{"formula": "AlFeMnTi", "sg": "F-43m, No. 216", "xc": "DFT (LDA)", "density of electronic states g(E) within roughly 0.2 eV on either side of the Fermi level [states/eV per atom]": 0.954, "average band velocity magnitude at EF [10⁵ m/s]": 1.713, "spin polarization near EF [%]": -92.77, "largest on-site spin moment [μB]": 1.736}